Computed values

r2SCAN meta-GGA gives MnTi6S12 in C2/m a volume of 19 Å³ per atom.
r2SCAN+U gives CsBa2Fe2F11 (cesium barium iron fluoride) in I4/mmm, No. 139 a nearest neighbours (Fe–F) of 1.93 Å, a nearest neighbours (Ba–F) of 2.78 Å and a nearest neighbours (Cs–F) of 3.12 Å.
r2SCAN meta-GGA gives the Ti-Mn-In compound Ti5Mn4In in P4/mmm, No. 123 a states at the Fermi level per eV per atom of its element (Ti 3d) of 0.52, a states at the Fermi level per eV per atom of its element (Mn 3d) of 0.61, a states at the Fermi level per eV per atom of its element (In 5s) of 0.014 and a states at the Fermi level per eV per atom of its element (In 5p) of 0.19.
r2SCAN+U gives Rb2NaUI6 (rubidium sodium uranium iodide) in P2_1/c, No. 14 a volume of 45 Å³ per atom.
r2SCAN+rVV10 predicts that Rb4LiI5 (rubidium lithium iodide) in R-3m, No. 166 has a field gradient Vzz (Li) of 0.042 ×10²¹ V/m², a field gradient's asymmetry (Li) of 0.00, a quadrupole coupling size (Li) of 0.040 MHz and a highest NQR line (Li) of 0.020 MHz.
r2SCAN+rVV10 gives CsGaBr4 in Pnma an electron effective mass of 0.61 electron masses.
r2SCAN+rVV10 gives CsNpTe2Cl in P2_1/m, No. 11 a formation energy of -1.5 eV per atom.
r2SCAN meta-GGA gives K5SbO4F2 in Amm2, No. 38 a r2SCAN gap without the coupling of 3.68 eV.
r2SCAN+rVV10 gives Tl3Y2BiSe6 in C2/m a calculated least direct gap of 1.78 eV and a calculated band gap with spin-orbit coupling of 0.51 eV.
r2SCAN meta-GGA predicts that La2FeN3 in Immm has an electrons per atom (filled shells, N 2p) of 4.0 and a band centre from the valence band top (filled shells, N 2p) of -2.15 eV.
r2SCAN meta-GGA predicts that the Ti-Fe-Ag compound Ti8FeAg3 in P4/mmm, No. 123 has an elastic constant (C11) of 240 GPa, an elastic constant (C12) of 50.4 GPa, an elastic constant (C13) of 104 GPa, an elastic constant (C33) of 167 GPa, an elastic constant (C44) of 80.8 GPa and an elastic constant (C66) of 42.1 GPa.
r2SCAN meta-GGA gives Y5ScMg4 in P4/mmm a plasma frequency of 1.87 eV, a rms Fermi velocity of 2.03 ×10⁵ m/s, a resistivity times mean free path of 32.4 ×10⁻¹⁶ Ω m², a lowest plasma frequency of 0.96 eV, a highest plasma frequency of 2.18 eV and a resistivity times mean free path along best axis of 23.8 ×10⁻¹⁶ Ω m².